DFT results

- (101) surface of α-cristobalite SiO2 with 4.9 Q³ silanols/nm², band of the Si-O stretch of OH bonded to Si (mixed with the bend of OH bonded to Si; motion of the slab's own bonds; the 3rd highest in wavenumber of 3 such; one mode per cell) at the reacting site after the step O-H* + SiPh(OMe)3 → O-SiPh(OMe)2* + MeOH, supercell cross-section 1.6 nm²: PBEsol (remark: such values missed their lab check in r2SCAN+rVV10; another conformer than in r2SCAN+rVV10; the product may have lower forms) ω_harm 892 cm^-1